Simulation summary

| Formula | System | Method | Remark | Result |
|---|---|---|---|---|
| amorphous phase of In-Ga-Zn-O with 10:1:1 cation stoichiometry | In atom (bonded to 6 O; 3.12 Å from the defect) at interstitial H (charge -1; as a hydroxyl; nearest metals In at 2.6 Å, Ga at 2.6 Å, Ga at 2.8 Å, In at 2.8 Å and In at 3.1 Å) | LAK on r²SCAN geometries | such values missed their lab check, which had only other elements; a learned potential made the glass; it may ionize in a larger cell; metals trap two of the electrons, and in HSE06 such forms are almost never as stable as charge +1; includes a lasting rearrangement of the glass | ¹¹⁵In NMR quadrupolar coupling parameter C_Q 132 MHz |
| amorphous-phase InGaZnO4 | In atom (bonded to 5 O; 2.80 Å from the defect) at an O vacancy holding two H (charge +2; as one H on metal and a hydroxyl; the missing O was bonded to 1 In and 2 Ga; nearest metals Ga at 1.9 Å, Ga at 2.1 Å, In at 2.3 Å, Zn at 2.9 Å and Zn at 3.1 Å) | HSE06 on r²SCAN geometries | such values missed their lab check, which had only other elements; a learned potential made the glass; includes a lasting rearrangement of the glass | ¹¹⁵In NMR quadrupolar coupling parameter C_Q -271 MHz |
| amorphous phase of In-Ga-Zn-O with 3:1:1 cation stoichiometry | In atom (bonded to 5 O; 3.41 Å from the defect) at interstitial H (charge +1; as a hydroxyl; nearest metals In at 2.4 Å, In at 2.8 Å, Zn at 2.8 Å, In at 2.8 Å and In at 2.9 Å) | r2SCAN | such values missed their lab check, which had only other elements; a learned potential made the glass | ¹¹⁵In NMR quadrupolar coupling parameter C_Q -82 MHz; electric field gradient asymmetry parameter 0.50 |
| amorphous-phase In2O3 | In atom (bonded to 5 O at 2.03 to 2.40 Å), pristine, quenched model 4 | HSE06 on r²SCAN geometries | such values missed their lab check, which had only other elements; a learned potential made the glass; the sign means little, as η is near 1 | ¹¹⁵In NMR quadrupolar coupling parameter C_Q -328 MHz |
| amorphous phase of In-Ga-Zn-O with 4:2:3 cation stoichiometry | In atom (neighbours O at 2.18, 2.18, 2.19, 2.19 and 2.20 Å; H at 1.89 Å; nearest metal Ga at 2.97 Å; 1.89 Å from the defect) at an O vacancy holding two H (charge 0; as two H on metals; the missing O was bonded to 3 In; nearest metals In at 1.9 Å, In at 2.2 Å, In at 2.3 Å, Zn at 2.9 Å and Zn at 3.2 Å) | HSE06 on r²SCAN geometries | such values missed their lab check, which had only other elements; a learned potential made the glass; the sign means little, as η is near 1 | ¹¹⁵In NMR quadrupolar coupling parameter C_Q 77 MHz; electric field gradient asymmetry parameter 0.95 |
| amorphous In-Zn mixed oxide with a molar In-to-Zn ratio of 1:1 | In atom (bonded to 5 O; 2.98 Å from the defect) at interstitial H (charge -1; as a hydroxyl; nearest metals Zn at 2.0 Å, In at 2.4 Å, In at 2.7 Å, In at 2.7 Å and In at 3.0 Å) | LAK on r²SCAN geometries | such values missed their lab check, which had only other elements; a learned potential made the glass; metals trap two of the electrons, and in HSE06 such forms are almost never as stable as charge +1 | ¹¹⁵In NMR quadrupolar coupling parameter C_Q 167 MHz |
| amorphous In-Zn oxide (In:Zn = 5:1) | In atom (bonded to 6 O at 2.10 to 2.30 Å), defect-free, quenched sample 1 | LAK on r²SCAN geometries | such values missed their lab check, which had only other elements; a learned potential made the glass | ¹¹⁵In NMR quadrupolar coupling parameter C_Q -174 MHz |